Calculated properties

hexagonal InLa3 (space group P63/mmc, no. 194) | a sum over the Fermi surface (r2SCAN on LDA's structure, without spin-orbit coupling) | direction-averaged plasma frequency: 3.31 eV | ω_p,min over all directions: 2.44 eV | maximum plasma frequency over all directions: 3.67 eV | root mean square Fermi velocity: 3.02 10⁵ m/s | ρλ product: 15.0 10⁻¹⁶ Ω m² | ρ_0λ along the optimal transport axis: 12.8 10⁻¹⁶ Ω m²